{"compound": "Ga5AlPN5", "space_group": "Cm, no. 8", "method": "PBEsol+D3", "remark": "doubtful: it includes the strain energy of another functional's geometry", "formation energy from the elements [eV per atom]": -0.54}
{"compound": "Ge7SeTe6", "space_group": "R3, no. 146", "system": "neutral Ge-site vacancy (V_Ge) (site 3 of 3), 28-atom supercell, referenced to the pure elements", "method": "DFT-LDA", "remark": "doubtful: it includes the strain energy of another functional's geometry", "E_form [eV]": 0.81}
{"compound": "alpha-quartz GeO2", "system": "neutral O-site vacancy (V_O), supercell size: 27 atoms", "method": "DFT (PBEsol)", "average nearest-neighbor outward relaxation at the defect site [Å]": -0.260, "largest atomic shift in the host crystal [Å]": 0.343}
{"compound": "(1 0 0)-oriented ThPt2Si2 surface", "space_group": "P4/nmm, no. 129", "system": "thickness t = 6.4 Å", "method": "DFT-LDA", "workfunction [eV]": 4.39}